Relaxed structures from a DFT study of these cases:
- a Si dangling bond (backed by three O) with Sb in place of the Si near the interface of SiO2 on Si0.75Ge0.25(001) strained to Si
- a Si dangling bond (backed by three O) near the interface of SiO2 on Si0.75Ge0.25(001) strained to Si

They can include metastable forms and reference structures, such as a clean host or a free molecule. Learned potentials proposed many of the starting structures, and made any amorphous part.

A periodic cell (Ge20H5O69SbSi112, charge -2), relaxed in r2SCAN:
207
Lattice="10.8886 0 0 0 10.8886 0 0.5327 0.1803 30.2467" pbc="T T T"
O 2.838 8.23 0.145
O 8.346 2.735 0.252
Si 1.687 7.138 0.621
Si 4.427 4.135 0.663
Si 3.954 9.341 0.665
Si 1.298 1.332 0.751
Si 7.278 1.593 0.8
Si 7.47 7.411 0.81
Si 9.14 9.134 0.797
Si 9.447 3.81 0.866
Si 2.84 5.446 1.861
Si 2.839 0.062 1.985
Si 8.336 5.546 1.997
Si 0.106 8.23 1.98
Si 5.592 8.239 1.975
Si 5.7 2.792 2.076
Si 8.306 10.877 2.136
Si 0.065 2.659 2.201
Si 4.223 1.434 3.337
Si 1.532 4.105 3.333
Si 4.216 6.813 3.281
Si 7.02 4.174 3.421
Si 9.714 6.838 3.393
Si 1.487 9.573 3.358
Si 6.867 9.577 3.44
Si 9.629 1.32 3.541
Si 2.892 2.788 4.711
Si 2.88 8.195 4.66
Si 8.314 8.212 4.709
Ge 5.505 0.04 4.803
Si 8.32 2.785 4.792
Ge 0.146 5.428 4.769
Ge 5.541 5.468 4.757
Ge 0.134 10.843 4.85
Ge 1.548 6.856 6.144
Ge 1.54 1.423 6.162
Ge 6.94 1.433 6.188
Si 4.198 4.096 6.168
Si 9.669 4.075 6.196
Ge 6.966 6.869 6.159
Si 4.156 9.513 6.155
Si 9.616 9.494 6.196
Si 2.873 5.449 7.544
Si 8.309 5.436 7.526
Si 5.54 8.208 7.53
Si 10.998 8.167 7.53
Si 2.849 10.878 7.536
Si 8.295 10.89 7.543
Si 11.013 2.738 7.56
Si 5.543 2.773 7.554
Si 4.184 1.392 8.872
Si 9.634 1.384 8.907
Si 1.519 4.073 8.894
Si 6.957 4.088 8.895
Si 4.201 6.845 8.905
Si 9.648 6.808 8.881
Si 1.482 9.517 8.881
Si 6.922 9.54 8.894
Si 8.29 8.166 10.212
Si 2.875 2.739 10.264
Si 8.298 2.75 10.276
Ge 5.56 5.433 10.278
Ge 10.995 5.403 10.261
Si 2.846 8.205 10.26
Ge 5.518 10.91 10.263
Ge 10.978 10.851 10.281
Si 9.585 9.466 11.645
Ge 1.521 1.367 11.669
Ge 6.894 1.421 11.7
Si 4.21 4.06 11.688
Si 9.648 4.06 11.695
Ge 1.516 6.794 11.669
Ge 6.969 6.832 11.689
Si 4.152 9.567 11.675
Si 11.019 2.713 13.03
Si 10.921 8.099 12.992
Si 5.534 8.231 12.981
Si 8.217 10.808 12.975
Si 5.514 2.775 13.148
Si 2.903 5.413 13.056
Si 8.323 5.418 13.079
Si 2.845 10.891 13.119
Si 9.595 1.277 14.236
Si 1.408 9.419 14.3
Si 1.545 4.041 14.389
Si 4.253 6.877 14.356
Si 6.863 9.517 14.411
Si 4.164 1.416 14.54
Si 6.965 4.12 14.483
Si 9.631 6.795 14.476
Si 10.876 10.732 15.563
Si 8.358 2.636 15.681
Si 2.792 8.148 15.686
Ge 11.073 5.398 15.79
Ge 5.752 5.721 15.823
Si 8.256 8.208 15.78
Si 3.009 2.962 15.924
Ge 5.559 10.909 15.885
O 1.054 0.855 16.305
Si 10.058 3.608 16.957
Si 7.282 1.149 17.13
Si 4.191 4.589 17.064
Si 1.799 6.557 17.094
Si 3.945 9.601 17.084
Si 9.396 9.744 17.071
Si 0.792 2.001 17.415
O 2.301 2.611 17.435
Ge 6.923 7.163 17.477
O 3.011 5.591 17.644
O 8.35 10.892 17.646
H 3.022 10.512 17.819
O 4.995 3.969 18.349
H 9.637 3.962 18.327
O 6.791 1.999 18.446
O 1.089 7.199 18.42
O 9.972 8.958 18.407
Si 5.337 8.549 18.586
O 11.188 1.228 18.758
Si 6.304 3.398 19.091
Si 10.614 7.658 19.137
O 7.529 4.468 19.159
O 9.575 6.402 19.18
Si 7.989 6.027 19.363
O 5.952 9.826 19.459
O 4.747 7.526 19.748
Si 10.912 1.229 20.336
O 5.839 3.104 20.602
O 11.028 8.117 20.638
O 9.325 1.169 20.716
O 0.666 2.577 20.925
Si 5.651 10.385 20.947
O 0.695 10.762 20.937
O 4.659 0.768 21.013
O 7.748 6.332 20.968
O 3.261 2.929 21.266
Si 4.56 7.657 21.35
Si 4.731 2.322 21.463
O 1.615 4.941 21.602
Si 10.934 9.422 21.58
O 7.041 10.876 21.591
O 3.035 7.261 21.713
Si 8.599 0.243 21.841
Si 1.786 3.326 21.8
O 4.935 9.182 21.78
O 9.358 9.703 21.862
O 5.508 6.652 22.179
Si 7.012 6.114 22.398
Si 2.33 6.057 22.529
O 6.994 4.554 22.862
O 5.244 2.5 22.994
O 0.812 9.154 22.968
O 8.76 0.961 23.274
O 1.525 2.841 23.319
O 3.471 5.25 23.349
O 1.298 6.656 23.605
O 7.666 6.977 23.607
Si 6.222 3.494 23.825
H 1.957 3.289 24.055
Si 0.662 8.044 24.136
O 10.001 7.756 24.398
Si 8.133 1.227 24.732
O 7.248 2.58 24.673
O 5.334 4.334 24.886
Si 3.934 5.129 24.884
Si 8.584 7.244 24.918
O 7.22 10.835 25.165
O 4.115 6.584 25.543
O 1.371 8.554 25.469
O 2.744 4.248 25.559
O 9.378 1.46 25.736
O 8.731 5.854 25.746
O 8.008 8.407 25.896
O 5.492 8.842 25.924
Si 6.926 9.584 26.167
O 0.81 2.672 26.424
Sb 2.383 9.867 26.479
Si 4.626 7.654 26.658
Si 10.179 2.269 26.885
Si 2.07 3.584 26.876
O 9.4 3.66 27.156
Si 9.025 5.237 27.219
O 3.363 8.394 27.332
O 3.188 2.636 27.547
O 5.379 4.152 27.656
O 5.519 6.825 27.725
O 6.951 10.2 27.666
O 1.009 10.051 27.819
O 1.666 4.776 27.867
O 10.259 6.072 27.874
O 5.403 1.45 27.979
O 7.686 5.372 28.099
O 10.291 1.275 28.152
Si 4.627 2.84 28.266
Si 6.1 5.446 28.355
Si 6.191 0.25 28.759
Si 0.611 5.571 28.809
Si 10.966 10.854 28.867
O 1.419 6.765 29.521
O 9.864 9.827 29.459
H 7.711 7.358 29.62
O 5.128 10.218 29.553
O 7.252 0.974 29.72
O 4.444 3.155 29.837
O 10.881 4.515 29.845
O 5.798 5.381 29.943
H 2.359 2.431 29.981
O 0.915 0.434 30.156

A periodic cell (Ge20H5O69SbSi112), relaxed in r2SCAN:
207
Lattice="10.8886 0 0 0 10.8886 0 0.5327 0.1803 30.2467" pbc="T T T"
O 2.82 8.208 0.165
O 8.328 2.718 0.266
Si 4.404 4.121 0.633
Si 1.661 7.111 0.597
Si 3.939 9.328 0.641
Si 1.258 1.305 0.728
Si 7.254 1.569 0.773
Si 9.435 3.802 0.839
Si 7.439 7.389 0.775
Si 9.119 9.116 0.767
Si 2.82 5.43 1.849
Si 2.815 0.051 1.966
Si 8.31 5.537 1.976
Si 0.089 8.211 1.96
Si 5.577 8.219 1.962
Si 5.677 2.773 2.052
Si 8.288 10.862 2.118
Si 0.055 2.656 2.19
Si 4.205 1.413 3.324
Si 1.508 4.102 3.334
Si 4.204 6.787 3.269
Si 1.464 9.561 3.34
Si 6.992 4.157 3.399
Si 9.696 6.819 3.377
Si 6.846 9.568 3.426
Si 9.622 1.3 3.518
Si 2.875 2.773 4.715
Ge 5.532 5.455 4.749
Si 2.865 8.184 4.656
Si 8.295 8.2 4.716
Ge 5.497 0.038 4.797
Si 8.311 2.768 4.781
Ge 0.137 5.433 4.769
Ge 0.125 10.834 4.84
Ge 6.945 6.848 6.148
Ge 1.534 6.851 6.138
Si 4.149 9.51 6.144
Ge 1.52 1.405 6.152
Ge 6.929 1.422 6.177
Si 4.191 4.088 6.162
Si 9.661 4.072 6.181
Si 9.61 9.491 6.192
Si 8.303 5.439 7.525
Si 2.867 5.457 7.543
Si 5.541 8.203 7.528
Si 11.002 8.168 7.536
Si 2.841 10.883 7.536
Si 8.29 10.896 7.547
Si 11.013 2.734 7.557
Si 5.548 2.767 7.554
Si 4.185 1.389 8.873
Si 9.636 1.378 8.918
Si 1.512 4.077 8.895
Si 6.949 4.093 8.904
Si 4.204 6.839 8.912
Si 9.651 6.8 8.884
Si 1.476 9.525 8.893
Si 6.914 9.543 8.895
Si 8.293 8.169 10.221
Si 2.881 2.746 10.271
Si 8.298 2.753 10.295
Ge 5.571 5.447 10.293
Ge 11.002 5.41 10.273
Si 2.848 8.207 10.277
Ge 5.523 10.916 10.271
Ge 10.992 10.868 10.299
Si 9.594 9.478 11.647
Ge 1.533 1.377 11.681
Ge 6.889 1.421 11.704
Si 4.217 4.074 11.695
Si 9.656 4.068 11.707
Ge 1.513 6.797 11.675
Ge 6.976 6.837 11.699
Si 4.164 9.572 11.685
Si 10.935 8.107 13.008
Si 5.555 8.24 12.999
Si 8.221 10.827 12.988
Si 11.038 2.722 13.051
Si 2.909 5.436 13.071
Si 8.334 5.436 13.098
Si 2.857 10.909 13.136
Si 5.534 2.787 13.162
Si 9.605 1.29 14.251
Si 1.418 9.433 14.315
Si 1.555 4.059 14.411
Si 4.268 6.889 14.374
Si 6.879 9.53 14.431
Si 6.976 4.136 14.504
Si 9.646 6.803 14.5
Si 4.183 1.424 14.561
Si 10.896 10.752 15.586
Si 8.374 2.653 15.702
Si 2.806 8.163 15.701
Ge 11.089 5.413 15.818
Ge 5.769 5.738 15.844
Si 8.271 8.221 15.806
Si 3.024 2.975 15.949
Ge 5.579 10.923 15.903
O 1.073 0.895 16.29
Si 10.075 3.62 16.984
Si 4.207 4.603 17.086
Si 1.815 6.577 17.119
Si 3.958 9.619 17.093
Si 9.418 9.758 17.099
Si 7.299 1.164 17.151
Si 0.807 2.006 17.441
O 2.315 2.623 17.45
Ge 6.939 7.176 17.498
O 3.026 5.608 17.65
O 8.368 10.907 17.652
H 3.029 10.541 17.804
H 9.643 3.984 18.345
O 5.013 3.982 18.358
O 1.103 7.219 18.433
O 9.99 8.969 18.422
O 6.801 2.013 18.453
Si 5.342 8.564 18.6
O 11.197 1.198 18.753
Si 6.316 3.409 19.114
O 7.543 4.478 19.158
O 9.589 6.414 19.182
Si 10.629 7.67 19.165
Si 8.008 6.03 19.386
O 5.955 9.84 19.457
O 4.739 7.532 19.736
Si 10.92 1.22 20.341
O 5.846 3.109 20.615
O 9.331 1.161 20.708
O 11.038 8.123 20.661
O 0.673 2.584 20.888
O 4.663 0.775 21.012
O 7.757 6.335 20.978
Si 5.652 10.392 20.955
O 0.707 10.763 20.956
O 3.263 2.939 21.25
Si 4.551 7.658 21.345
Si 4.727 2.328 21.47
O 1.608 4.945 21.591
Si 10.943 9.428 21.61
O 7.046 10.872 21.591
O 3.027 7.261 21.702
Si 8.603 0.245 21.845
Si 1.784 3.33 21.781
O 4.933 9.181 21.771
O 9.366 9.707 21.879
O 5.5 6.643 22.155
Si 7 6.11 22.402
Si 2.328 6.055 22.522
O 6.987 4.551 22.863
O 5.231 2.503 23.002
O 0.813 9.152 23
O 8.756 0.978 23.27
O 1.512 2.83 23.293
O 3.471 5.242 23.334
O 1.31 6.651 23.612
O 7.633 6.979 23.614
Si 6.213 3.496 23.831
H 1.947 3.269 24.032
Si 0.648 8.022 24.149
O 9.986 7.711 24.377
Si 8.116 1.223 24.725
O 7.235 2.579 24.682
O 5.329 4.341 24.891
Si 3.921 5.121 24.872
Si 8.566 7.231 24.913
O 7.203 10.825 25.146
O 2.733 4.229 25.541
O 4.08 6.574 25.544
O 1.314 8.52 25.513
O 9.352 1.438 25.746
O 8.696 5.84 25.748
O 8.011 8.403 25.895
O 5.488 8.82 25.899
Si 6.917 9.57 26.14
O 0.786 2.657 26.411
Sb 2.356 9.852 26.457
Si 4.611 7.648 26.641
Si 2.048 3.57 26.848
Si 10.159 2.255 26.878
O 9.383 3.645 27.167
Si 8.995 5.219 27.212
O 3.365 8.407 27.328
O 3.156 2.621 27.541
O 6.929 10.184 27.647
O 5.351 4.139 27.656
O 5.501 6.818 27.718
O 1.646 4.764 27.845
O 10.224 6.059 27.88
O 1.042 10.054 27.865
O 5.376 1.439 27.98
O 7.663 5.35 28.11
O 10.28 1.265 28.156
Si 4.594 2.827 28.25
Si 6.075 5.436 28.336
Si 6.173 0.233 28.729
Si 0.591 5.553 28.779
Si 10.943 10.84 28.861
O 9.834 9.797 29.438
O 1.397 6.747 29.508
O 5.12 10.202 29.547
H 7.686 7.346 29.585
O 7.237 0.947 29.704
O 4.405 3.138 29.83
O 10.883 4.498 29.84
H 2.323 2.369 29.931
O 5.769 5.375 29.935
O 0.823 0.407 30.209

A periodic cell (Ge20H5O69SbSi112), relaxed in HSE06:
207
Lattice="10.8886 0 0 0 10.8886 0 0.5327 0.1803 30.2467" pbc="T T T"
O 2.829 8.205 0.197
O 8.326 2.724 0.3
Si 4.415 4.129 0.646
Si 1.672 7.108 0.622
Si 1.266 1.299 0.747
Si 3.945 9.326 0.668
Si 7.255 1.573 0.795
Si 7.453 7.393 0.808
Si 9.134 9.123 0.79
Si 9.437 3.804 0.867
Si 2.835 5.434 1.87
Si 2.813 0.043 1.99
Si 8.316 5.537 2.005
Si 0.097 8.209 1.979
Si 5.585 8.22 1.983
Si 5.677 2.774 2.068
Si 8.293 10.866 2.135
Si 0.06 2.65 2.204
Si 4.204 1.414 3.337
Si 1.517 4.099 3.342
Si 4.211 6.79 3.287
Si 6.993 4.156 3.415
Si 9.701 6.822 3.395
Si 1.467 9.555 3.36
Si 6.853 9.569 3.439
Si 9.625 1.303 3.534
Si 2.879 2.774 4.726
Si 2.871 8.183 4.671
Si 8.3 8.202 4.726
Ge 5.5 0.039 4.806
Si 8.313 2.77 4.792
Ge 0.145 5.431 4.777
Ge 5.535 5.455 4.763
Ge 0.126 10.832 4.852
Ge 1.538 6.849 6.148
Ge 1.522 1.407 6.161
Ge 6.931 1.423 6.186
Si 4.191 4.088 6.172
Si 9.664 4.072 6.188
Ge 6.949 6.85 6.158
Si 4.152 9.511 6.154
Si 9.61 9.491 6.203
Si 8.307 5.439 7.529
Si 5.543 8.205 7.534
Si 11.003 8.168 7.541
Si 2.845 10.883 7.541
Si 11.013 2.736 7.563
Si 5.55 2.769 7.559
Si 2.87 5.456 7.552
Si 8.291 10.896 7.553
Si 4.186 1.391 8.874
Si 9.636 1.381 8.919
Si 1.513 4.077 8.897
Si 6.952 4.093 8.904
Si 4.204 6.842 8.914
Si 9.652 6.802 8.884
Si 1.477 9.524 8.893
Si 6.916 9.543 8.897
Si 8.294 8.17 10.217
Si 2.882 2.747 10.268
Si 8.298 2.754 10.293
Ge 5.573 5.448 10.289
Ge 11.003 5.413 10.272
Si 2.848 8.209 10.276
Ge 5.524 10.918 10.271
Ge 10.992 10.869 10.295
Si 9.594 9.479 11.641
Ge 1.534 1.377 11.675
Ge 6.89 1.423 11.705
Si 4.217 4.074 11.688
Si 9.654 4.071 11.701
Ge 1.513 6.799 11.676
Ge 6.976 6.84 11.694
Si 4.161 9.575 11.68
Si 11.036 2.724 13.037
Si 10.932 8.114 13.003
Si 5.55 8.242 12.989
Si 8.223 10.823 12.981
Si 2.913 5.435 13.063
Si 8.332 5.436 13.088
Si 2.856 10.909 13.13
Si 5.529 2.789 13.156
Si 9.609 1.291 14.236
Si 1.419 9.438 14.311
Si 1.553 4.058 14.393
Si 4.266 6.891 14.364
Si 6.873 9.529 14.417
Si 6.972 4.139 14.489
Si 9.639 6.808 14.485
Si 4.176 1.425 14.552
Si 10.89 10.755 15.575
Si 8.371 2.653 15.674
Si 2.806 8.163 15.691
Ge 11.088 5.417 15.788
Ge 5.767 5.743 15.832
Si 8.255 8.215 15.792
Si 3.011 2.974 15.934
Ge 5.576 10.922 15.888
O 1.055 0.882 16.309
Si 10.067 3.627 16.948
Si 7.298 1.168 17.126
Si 4.2 4.601 17.067
Si 1.811 6.573 17.099
Si 3.959 9.617 17.083
Si 9.403 9.754 17.07
Si 0.794 2.018 17.432
O 2.301 2.63 17.429
Ge 6.932 7.174 17.498
O 3.021 5.606 17.627
O 8.364 10.909 17.621
H 3.028 10.541 17.785
O 5.015 3.984 18.333
H 9.622 4.006 18.301
O 6.802 2.026 18.421
O 1.088 7.212 18.406
O 9.981 8.958 18.382
Si 5.335 8.568 18.602
O 11.175 1.253 18.762
Si 6.311 3.41 19.094
Si 10.622 7.674 19.141
O 7.536 4.479 19.154
O 9.582 6.421 19.183
Si 8.006 6.027 19.387
O 5.944 9.844 19.455
O 4.738 7.543 19.743
Si 10.91 1.251 20.349
O 5.831 3.101 20.588
O 11.041 8.15 20.624
O 9.327 1.19 20.731
O 0.668 2.603 20.911
O 0.699 10.785 20.937
O 4.657 0.774 21.01
O 7.759 6.323 20.978
Si 5.649 10.396 20.952
O 3.257 2.938 21.254
Si 4.559 7.667 21.351
Si 4.721 2.327 21.458
O 1.619 4.953 21.608
Si 10.938 9.446 21.579
O 7.045 10.88 21.576
O 3.04 7.265 21.711
Si 8.598 0.251 21.844
Si 1.788 3.339 21.797
O 4.938 9.189 21.774
O 9.362 9.717 21.845
O 5.517 6.662 22.161
Si 7.01 6.113 22.406
Si 2.328 6.071 22.533
O 6.974 4.557 22.869
O 5.234 2.504 22.983
O 0.803 9.169 22.969
O 8.745 0.947 23.285
O 1.522 2.84 23.307
O 3.462 5.266 23.36
O 1.296 6.678 23.599
O 7.66 6.968 23.617
Si 6.204 3.492 23.824
H 1.947 3.285 24.044
Si 0.648 8.056 24.131
O 9.99 7.758 24.389
Si 8.11 1.222 24.734
O 7.227 2.574 24.666
O 5.311 4.317 24.89
Si 3.918 5.12 24.89
Si 8.58 7.247 24.919
O 7.197 10.836 25.181
O 1.338 8.568 25.473
O 2.726 4.239 25.561
O 4.105 6.563 25.568
O 9.348 1.461 25.745
O 8.736 5.866 25.76
O 7.999 8.41 25.894
O 5.483 8.824 25.936
Si 6.911 9.576 26.164
O 0.79 2.656 26.432
Sb 2.365 9.858 26.471
Si 4.609 7.644 26.665
Si 10.158 2.263 26.883
Si 2.048 3.573 26.866
O 9.393 3.659 27.173
Si 9.01 5.232 27.221
O 3.348 8.394 27.327
O 3.164 2.635 27.556
O 5.368 4.138 27.675
O 6.923 10.188 27.671
O 5.489 6.817 27.75
O 1.024 10.06 27.847
O 1.638 4.757 27.868
O 10.231 6.061 27.912
O 5.372 1.442 28.013
O 7.667 5.369 28.1
O 10.268 1.26 28.152
Si 4.599 2.836 28.268
Si 6.083 5.438 28.351
Si 6.173 0.238 28.756
Si 0.596 5.55 28.807
Si 10.944 10.843 28.859
O 1.411 6.733 29.538
O 9.851 9.802 29.463
H 7.706 7.34 29.62
O 5.127 10.207 29.581
O 7.235 0.953 29.729
O 4.403 3.159 29.843
O 10.883 4.506 29.872
O 5.794 5.369 29.95
H 2.365 2.374 29.982
O 0.846 0.422 30.187
